Within optB88-vdW, the (100) surface of HfTi2Al2 in P4/mbm (3.7 Å film) is found to have a calculated band gap E_g of 0.00 eV.
Co4PdNi in Amm2 was studied in AM05, where its calculated band gap E_g equals 0.00 eV.
Within HSE06, the (001) facet of CdSe (cadmium(II) selenide) in P42/mnm, No. 136 (6.5-Å-thick slab) is found to have a calculated band gap E_g of 2.23 eV. Measurements on bulk CdSe (phase not stated) find a band gap of 1.83 eV (4.2 K).
The (10-10) facet of Sc3Rh4Cu in R-3m, No. 166 (6.4-Å-thick slab) was studied in HSE12, where its calculated band gap E_g equals 0.00 eV.